Within LDA, a free-standing 2D crystal of Hf3ZrS4Se4 (P3m1, trigonal) (2 layers) (remark: doubtful) is found to have an ionization potential of 5.87 eV.
the CdZnNBr(11-20) surface (R3m, rhombohedral) (5.2 Å film) was studied in SCAN, where its ionization potential equals 5.17 eV.
A neutral sulfur vacancy (VS) in a sheet of SnGeS4 (24-atom cell) was studied in PBE (remark: doubtful), where its ionization potential equals 5.83 eV.
Within rSCAN, the GeSi2(11-20) surface (P3m1, trigonal) (5.9 Å film, hydrogen-capped) is found to have an ionization potential of 4.96 eV.
the NaGaTe2(101) surface (I4/mcm, tetragonal) (7.8 Å film) was studied in r²SCAN, where its ionization potential equals 5.18 eV.
Within PBEsol, the HfTiO4(010) surface (P2_1/m, monoclinic) (3.8 Å film) is found to have an ionization potential of 7.63 eV.
A free-standing 2D crystal of Hf4S4TeSe3 was studied in PBEsol, where its ionization potential equals 5.30 eV.
The (001) surface of rock-salt GaN (Fm-3m) (12.8 Å film) was studied in HSE06, where its ionization potential equals 5.32 eV. In the lab, GaN (P63mc) shows an ionisation energy of 7.5 eV (p-type; sum of electron affinity and band gap).
The (001) surface of TlI (Fm-3m) (14.2 Å film) was studied in SCAN, where its ionization potential equals 5.67 eV. In the lab, TlI (Cmcm) shows an ionisation energy of 5.6 eV (photoelectric emission).
Within rev-vdW-DF2, a free-standing 2D crystal of PbBr2 (R-3m, rhombohedral) (2 layers) is found to have an ionization potential of 7.10 eV.
Within PBEsol, the NiWO4(001) surface (P2/c, monoclinic) (4.9 Å film) is found to have an ionization potential of 6.53 eV.
Within optB88-vdW, a thin (11-20)-oriented layer of BAlN2 (about 9 Å thick (on the ordered crystal's own axes), with Sb for the outermost Al) is found to have an ionization potential of 5.03 eV.
Within r²SCAN, the (11-20) surface of GaAlAsSb (R3m) (6.3 Å film) is found to have an ionization potential of 5.07 eV.
Within WC, the MgSiO3(100) surface (C2/m, monoclinic) (10.3 Å film) is found to have an ionization potential of 6.53 eV.
Within RPBE, the Al2PAs(11-20) surface (R3m, rhombohedral) (7.9 Å film) is found to have an ionization potential of 5.49 eV.
Within revPBE, the beta-SiC(110) surface (10.8 Å film, hydrogen-capped) is found to have an ionization potential of 5.04 eV.
the SrAlGeH(11-20) surface (P3m1, trigonal) (4.2 Å film) was studied in PBE, where its ionization potential equals 3.68 eV.
A free-standing 2D crystal of InGaSe2 (Cm, monoclinic) (2 layers) was studied in r²SCAN+D3(BJ) (remark: doubtful), where its ionization potential equals 5.37 eV.
Within r²SCAN, the CdHgTe2(110) surface (Pmc2_1, orthorhombic) (4.0 Å film) is found to have an ionization potential of 5.38 eV.
Within PW91, the LaTi2TaO8(100) surface (I-4m2, tetragonal) (10.6 Å film) is found to have an ionization potential of 6.78 eV.
the cinnabar-type HgSe(10-10) surface (13.5 Å film) was studied in PBEsol, where its ionization potential equals 5.63 eV. Experiment gives HgSe (F-43m) an ionisation energy of 5.8 eV (photoelectric threshold).
Within LDA, the (11-20) surface of In3P2Sb (P3m1) (6.6 Å film) is found to have an ionization potential of 5.23 eV.
Within PBEsol, the (11-20) surface of Hg2SeTe (P3m1) (8.9 Å film) is found to have an ionization potential of 5.22 eV.
The (100) surface of K2MgCl4 (I4/mmm) (9.8 Å film) was studied in HSE06@PBE, where its ionization potential equals 7.30 eV.